Calculated properties

r2SCAN predicts that a crystalline Ni/amorphous HfSiO4 stack, with 4.5 O/nm² at the interface (remark: a learned potential made the glass) has a Φm,vac (separated metal slab) of 6.007 eV and an unrelaxed W_sep of 1.489 J m⁻².

r2SCAN with hybrid band edges gives amorphous GaO1.29N0.14 on a 4H-SiC substrate (remark: a learned potential made the glass; this method failed a lab check: barrier for electrons) a conduction band offset (CBO, GaO1.29N0.14 minus 4H-SiC) of -1.031 eV.